Calculated properties

r²SCAN on HSE06 geometries predicts that Be on B's site next to C on N's site in BN [F-43m] (charge -1, spin 1/2, about C3v symmetry, nucleus: N with 4 B at 1.55 to 1.59 Å, 2.45 Å from the atom with the most spin, mean of 3 alike) (remark: in a test radical the isotropic part was over 25% off the all-electron value) has an isotropic ¹⁴N hfcc of 12.4 MHz and a dipolar hyperfine coupling T of ¹⁴N (A∥ = A_iso + 2T) of 2.96 MHz.
rev-vdW-DF2 predicts that an ordered monolayer of the thiol C8H18S (R-SH → RS* + ½ H2, R = octyl) on clean Ni(111) single-crystal surface (4.81 molecules per nm², 1 per cell) (remark: this kind of calculation missed its lab check; such tilts were far too large) has a tilt angle of the tails relative to the surface normal of 36 °.
r²SCAN+rVV10//rev-vdW-DF2 gives the reaction AlH(CH3)2* → AlH(CH3)* + CH3* on Al-terminated γ-TiAl(110) precovered with 8.8 Cl per nm² (1.37 nm² cell) (remark: the same calculation in rev-vdW-DF2 missed its lab check on clean surfaces' barriers; the surface itself rearranges; the layer rearranges into a lower form than its reference; it may split as it lands; the layer has a lower arrangement that the search missed; counts from the reactant's rearranged layer; the top may be too high, as its layer is in a higher form than the reactant's; the search may have missed a lower arrangement of the layer; may include a further rebuilding of the surface; the layer is metastable; the slab's lower magnetic state isn't used) an activation energy from the adsorbed reactant of 0.34 eV.
r²SCAN gives Rh diffusion by exchange with a vacancy in tantalum(IV) carbide (TaC) [Fm-3m] (on Ta's site, paired with a vacancy of Ta) a Bader charge of Rh in the lowest-energy configuration of 0.57 e, a local magnetic moment on Rh in the most stable configuration of 0 μB, a ΔV_rel (ground state) of -3.1 Å^3 and a nearest rhodium-carbon separation in the lowest-energy state of 2.17 angstrom.
HSE06 gives a Si vacancy near the interface of nitrided SiO2 on Si(110) (8.4 Å into the Si from interface 1, at a site bonded to 4 Si) (remark: one site in one model) a total spin moment in charge state +1 of 1 μB, a minimum silicon–silicon separation across the vacancy in the +1 charge state of 3.08 angstrom and a largest Hirshfeld-projected spin on any one atom, an Si atom, charge state +1 of 0.43 μB.
LAK on r²SCAN geometries gives an O atom (bonded to 2 In and 2 Ga; 3.08 Å from the defect) at an O vacancy (charge 0; the missing O was bonded to 1 In, 2 Ga and 1 Zn; nearest metals Ga at 1.6 Å, Ga at 1.6 Å, In at 2.2 Å, Zn at 2.4 Å and In at 3.7 Å) in amorphous indium gallium zinc oxide with an atomic ratio of In:Ga:Zn = 2:1:1 (remark: such values missed their lab check; a learned potential made the glass) a ¹⁷O quadrupole coupling constant (C_Q) of -2.93 MHz.
B2GP-PLYP-D3(BJ)//ωB97X-D3(BJ) gives the gas-phase ion-pair formation e⁻ + WF5(SMe) → WF5⁻ + SMe⁺ (rearranged) + e⁻ (remark: not checked against measurements) a thermochemical threshold E_th(0 K) of 8.12 eV.
binary-encounter-Bethe (BEB) theory on G0W0 levels//ωB97X-D3(BJ) gives gaseous GaMe2(StBu) (name: (tert-butanethiolato)dimethylgallium) (remark: not checked against measurements) a rate coefficient for ionization by electron impact (Maxwell–Boltzmann distribution, k_BT_e = 2 eV) of 8e-16 m³/s, a rate coefficient for ionization by electron impact (Maxwell–Boltzmann distribution, k_BT_e = 3 eV) of 6e-15 m³/s, a rate coefficient for ionization by electron impact (Maxwell–Boltzmann distribution, k_BT_e = 5 eV) of 3.7e-14 m³/s and a rate coefficient for ionization by electron impact (Maxwell–Boltzmann distribution, k_BT_e = 10 eV) of 1.9e-13 m³/s.
transition-state theory on r²SCAN+rVV10 gives the etch step (*N)2(*NH)Si(CF3) + HCl(g) → (*N)2(*NH)SiCl + CHF3(g) (HCl replacing CF3) on β-Si₃N₄(0001) with surface group densities of 6.0 nm⁻² for NH₂ and 6.0 nm⁻² for NH (1.50 nm² cell) (remark: this method missed its lab check on barriers; a higher saddle may lie on the way; a proton is already shared or passed in the adsorbed state) a common logarithm of the rate coefficient in s⁻¹ for crossing the barrier from the adsorbed state at 25 °C of -34.3, a common logarithm of the rate coefficient in s⁻¹ for crossing the barrier from the adsorbed state at 250 °C of -13.6 and a common logarithm of the rate coefficient in s⁻¹ for crossing the barrier from the adsorbed state at 600 °C of -2.4.
r²SCAN gives a vanadium substitutional on Ga in β-gallium sesquioxide (on the Ga site with 6 O neighbours at a mean 2.00 Å, net spin 0 μB at charge +2 and 1 μB at charge +1, in a metastable form at charge +2) a configuration coordinate displacement ΔQ for the +2/+1 transition of 2.28 amu^½ Å and a max. atomic displacement, +2/+1 of 0.12 angstrom.
ωB97M-V/SMD//B3LYP-D4 with 12 explicit outer waters gives the aqueous equilibrium [RuI(H2O)5]²⁺ + I⁻ ⇌ [RuI2(H2O)4]⁺ + H2O (remark: this method missed its lab check; the method's mean absolute error on like measurements is 2.5 log units) a log₁₀ K_bind (25 °C) of 1.1 and a standard Gibbs energy of reaction (Δ_rG°) at 25 °C of -6.5 kJ mol⁻¹.
r²SCAN gives an ordered alloy with C on 1 of 16 Ge sites in Ge [Fd-3m] (neutral Ge15C cell of symmetry F-43m, in tension along [111], other stresses relaxed) a separation of the germanium–carbon neighbours most extended by the load at 0% applied tensile strain of 2.169 angstrom, a separation of the germanium–carbon neighbours most extended by the load at 1% applied tensile strain of 2.189 angstrom, a separation of the germanium–carbon neighbours most extended by the load at 2.5% applied tensile strain of 2.220 angstrom, a separation of the germanium–carbon neighbours most extended by the load at 5% applied tensile strain of 2.280 angstrom, a separation of the germanium–carbon neighbours most extended by the load at 7.5% applied tensile strain of 2.384 angstrom and a separation of the germanium–carbon neighbours most extended by the load at 10% applied tensile strain of 2.620 angstrom.
r²SCAN+rVV10 gives one Ar atom in amorphous ZrSiO₄ network (at one cell's bottleneck, in a ring of 2 Zr, 3 Si and 5 O atoms, centred 1.68 Å from the nearest atom of the undisturbed glass, closest contact Ar to O 2.59 Å, at the transition state) (remark: a learned potential made the glass; bonds of the glass change) a q_Bader(Ar) of 0.00 e, a maximum displacement d_max of any glass atom of 1.04 angstrom and a glass strain energy of 1.72 eV.
HSE06 gives W on Al's site in InAl3As4 [P-43m] (an ordered alloy) a free-to-bound emission linewidth at 300 K (hole capture in charge state 0) of 0.24 eV.
ωB97M-V/C-PCM//B3LYP-D4 predicts that the aqueous cleavage of the Sn-O bond of Sn(OH)3-OSn(OH)3 (a cluster model of SnO2) by H3PO4 (2 further explicit waters, etchant at 1 mol/L, an alternative to the lowest path found, a path on which the metal first binds the new group) (remark: this method missed its lab check; the metal has fewer neighbors than in many solids, so may react far more easily than its film; the metal may hold too few waters; ωB97M-V's barriers on metals are below measured ones; forms with a further bridge, which can be much lower, were left out) has a Gibbs free energy barrier at 25 °C (largest rise from the reactants or any preceding minimum) of 66.1 kJ mol⁻¹.
r²SCAN+rVV10 gives Hf₀.₅Zr₀.₅O₂ with the monoclinic P21/c structure, Eu acceptors on 12.5% of the cation sublattice, O-site vacancies (3.12%) providing charge compensation (stress-free, one quasi-random Hf14Zr14Eu4O62 cell) (remark: not checked against measurements) an energy above the polar orthorhombic phase (Pca2_1) of -10.6 meV per formula unit.